Computed values

ScCoCuIn (F-43m), (110) surface, 8.8 Å film
functional: DFT (PBEsol)
mean distance to the nearest neighbour: 2.570 Å
distance between the film's outermost nuclei: 7.063 Å
shortest distance between two atoms: 2.467 Å

Ga2Al3O8(100) slab (C2/m), 4.5 Å film
functional: r2SCAN meta-GGA
mean distance to the nearest neighbour: 1.806 Å
distance between the film's outermost nuclei: 2.839 Å
shortest distance between two atoms: 1.770 Å

Ti3Pt3Ge2Si (Imm2), (100) surface, 4.2 Å film
functional: r2SCAN meta-GGA
mean distance to the nearest neighbour: 2.445 Å
distance between the film's outermost nuclei: 2.362 Å
shortest distance between two atoms: 2.395 Å

SrTe3(100) slab (P-421m), 15.5 Å film
functional: DFT (PBEsol)
mean distance to the nearest neighbour: 3.061 Å
distance between the film's outermost nuclei: 15.38 Å
shortest distance between two atoms: 2.934 Å

NiAl2 (C2/m), (100) surface, 19.3 Å film
functional: r2SCAN meta-GGA
mean distance to the nearest neighbour: 2.481 Å
distance between the film's outermost nuclei: 17.60 Å
shortest distance between two atoms: 2.421 Å

TaSn2S4Se2 (C2/m), sheet, 2 layers
functional: r²SCAN+D3(BJ)
mean distance to the nearest neighbour: 2.535 Å
height between the outermost atoms: 9.136 Å
mean spacing of the layers: 5.992 Å

PdGeBi(100) slab (C2/m), 13.1 Å film
functional: r2SCAN meta-GGA
mean distance to the nearest neighbour: 2.614 Å
distance between the film's outermost nuclei: 10.69 Å
shortest distance between two atoms: 2.503 Å

TiIrGe(010) slab (Pnma), 3.9 Å film
functional: r2SCAN meta-GGA
mean distance to the nearest neighbour: 2.465 Å
distance between the film's outermost nuclei: 3.071 Å
shortest distance between two atoms: 2.423 Å